Calculated properties

RPA@r2SCAN gives P2Te3 [C2/m] an energy of formation of 0.22 eV/atom.
PBEsol gives Ba3Zn2O5 [Immm] an energy of formation of -2.06 eV/atom.